formula; space group; theory; maximum sphere-projected spin moment [Bohr magnetons]
monoclinic Gd2Si2O7; C2/m; r2SCAN; 6.86